First-principles data

Au(100) [Fm$\bar{3}$m] on a CaTe(100) [Fm$\bar{3}$m] substrate, fit 2 was studied in r2SCAN+rVV10, where its minimum interfacial distance equals 2.77 angstrom and its dipole-induced potential shift at the interface equals 1.42 eV.

Fm-3m RbF(100) on P63/mmc MoSe2(0001) was studied in r2SCAN+rVV10 with HSE06 band edges, where its valence band offset of RbF with respect to MoSe$_2$ equals -2.54 eV and its conduction band offset of RbF with respect to MoSe$_2$ equals 3.80 eV.